PET-MAD (a learned potential) gives As hopping along S(for O)-Si⁴⁺-O at a Si(111)/SiO2 interface, model D (around 14: Si-O-Si 133° and 164°) a formation energy relative to the atom in crystalline Si of 4.38 eV and an energy change in the hop of 0.320 eV.

HSE06 (VASP, on relaxed structures, test path: True) gives Zn diffusion via the O–Si⁴⁺–O path at the SiO$_2$/Si(001) interface (model A, around site 15, ∠Si–O–Si = 140° and 139°) a formation energy relative to the atom in crystalline Si of 0.723 eV and a migration barrier of 1.49 eV.

r2SCAN (CP2K, on a learned potential's structure) predicts that Si migration along O-Si⁴⁺-O at the Si(110)/SiO$_2$ interface under -0.1% strain (model A, around site 8, Si-O-Si angles 129° and 153°) has a formation energy relative to the atom in crystalline Si of 3.65 eV and an energy change in the hop of 2.39 eV.

r2SCAN (VASP, on a learned potential's structure, mesh: 2) predicts that O diffusion along the Si⁰–Si²⁺–NH pathway (NH in place of O) at the Si(001)/SiO$_2$ interface under +2.0% strain (model B, entry 9, Si–Si bond length 2.33 Å, Si–O–Si bond angle 137°) has a formation energy relative to the atom in crystalline Si of -0.906 eV and an energy change in the hop of 4.06 eV.

PET-MAD (a learned potential) predicts that hydrogen diffusion via O-Si⁴⁺-O around site 21 in thick, rough SiO$_2$/Si(001) interface model A strained by -1.5% (Si-O-Si bond angles of 136° and 142°) has a formation energy relative to the atom in crystalline Si of -0.0806 eV and a migration barrier of 1.23 eV.

PET-MAD (a learned potential) gives S migration along the Ge–Si²⁺–O pathway at the Si(111)/SiO$_2$ interface, with Ge on the Si⁰ site (model C, entry 45, Si–Si bond length 2.42 Å, Si–O–Si angle 139°) a formation energy relative to the atom in crystalline Si of -2.03 eV, an energy change in the hop of 2.57 eV and a migration barrier of 3.59 eV.

PET-MAD (a learned potential) predicts that the P jump via O-Si⁴⁺-O (Si(110)/SiO$_2$ interface, model C, around site 24, ∠Si-O-Si 140°/161°) has a formation energy relative to the atom in crystalline Si of 4.30 eV and an energy change in the hop of -2.18 eV.

HSE predicts that the O jump along Si³⁺–(GeH$_2$)_O–Si⁴⁺ at the SiO$_2$/Si(111) interface (model A, across, no. 22, θ(Si–O–Si) = 141°, strain ε = +2.0%) has a formation energy relative to the atom in crystalline Si of -0.382 eV and an energy change in the hop of -0.183 eV.

PET-MAD (a learned potential) gives C hopping along Ge(for Si³⁺)-O-Si⁴⁺ at a Si(110)/SiO2 interface, model G (across 7: Si-O-Si 130°) at -4.0% strain a formation energy relative to the atom in crystalline Si of 3.28 eV and an energy change in the hop of 0.496 eV.

PET-MAD (a learned potential) gives Ge migration along Si²⁺-O-Si⁴⁺ at the Si(001)/SiO$_2$ interface under -5.0% strain (model A, across site 3, Si-O-Si angle 126°) a formation energy relative to the atom in crystalline Si of 2.99 eV and an energy change in the hop of 1.22 eV.

HSE06 (VASP, on relaxed structures, arrangements: 3) gives the Si jump along the C–O–Si(IV) linkage at the -3.0%-strained Si(001)–SiO$_2$ interface (C on the Si(III) site, model A, crossing no. 5, Si–O–Si angle of 134°) a formation energy relative to the atom in crystalline Si of 2.17 eV and an energy change in the hop of 1.43 eV.

PET-MAD (a learned potential) gives Si hopping along Sn(for Si²⁺)-O-Si²⁺ at a Si(001)/SiO2 interface, model A (across 7: Si-O-Si 138°) a formation energy relative to the atom in crystalline Si of 1.91 eV and an energy change in the hop of 0.709 eV.

PET-MAD (a learned potential) gives C hopping along CH2(for O)-Si⁴⁺-O at a Si(110)/SiO2 interface, model D (around 18: Si-O-Si 130° and 127°) a formation energy relative to the atom in crystalline Si of -0.104 eV and an energy change in the hop of 4.77 eV.

PET-MAD (a learned potential) predicts that O hopping along Si¹⁺-BH(for O)-Ge(for Si⁴⁺) at a Si(110)/SiO2 interface, model D (across 27: Si-O-Si 158°) has a formation energy relative to the atom in crystalline Si of -0.81 eV and an energy change in the hop of 0.448 eV.

PET-MAD (a learned potential) gives S hopping along Si⁴⁺-Se(for O)-S(for Si⁴⁺) in amorphous SiO2, model A (across 31: Si-O-Si 142°) a formation energy relative to the atom in crystalline Si of -0.527 eV and an energy change in the hop of 0.236 eV.

PET-MAD (a learned potential) gives Si hopping along Si⁴⁺-NH(for O)-Si⁴⁺ in amorphous SiO2, model G (across 21: Si-O-Si 130°) at +5.0% strain a formation energy relative to the atom in crystalline Si of 3.58 eV and a migration barrier of 0.466 eV.

PET-MAD (a learned potential) gives the platinum hop across the O–Si(IV)–O unit at site 16 (Si–O–Si angles of 117° and 141°) in model F of the amorphous SiO$_2$ network a formation energy relative to the atom in crystalline Si of 5.41 eV and an energy change in the hop of -0.879 eV.

r2SCAN (VASP, on a learned potential's structure, mesh: 2) predicts that a single B atom moving along the O–Si⁴⁺–O linkage around site 4 (θ(Si–O–Si) = 125°, 131°) at the model B Si(001)–SiO$_2$ interface has a formation energy relative to the atom in crystalline Si of 1.53 eV and an energy change in the hop of 2.00 eV.

HSE gives sodium migration along the Al-O-Si⁴⁺ bridge with aluminum in place of one Si⁴⁺ in model B of amorphous SiO$_2$ (across 2: Si-O-Si angle of 117°) a formation energy relative to the atom in crystalline Si of -7.38 eV and an energy change in the hop of 0.184 eV.

PET-MAD (a learned potential) gives As migration along the Si⁰–Si²⁺–O path at the Si(111)/SiO$_2$ interface under -7.0% strain (model A, entry 14, Si–Si distance 2.33 Å, Si–O–Si angle 133°) a formation energy relative to the atom in crystalline Si of 3.65 eV and an energy change in the hop of 0.932 eV.

HSE predicts that B hopping along Si³⁺-O-Ge(for Si⁴⁺) at a Si(110)/SiO2 interface, model E (across 2: Si-O-Si 121°) has a formation energy relative to the atom in crystalline Si of 2.56 eV and an energy change in the hop of -0.923 eV.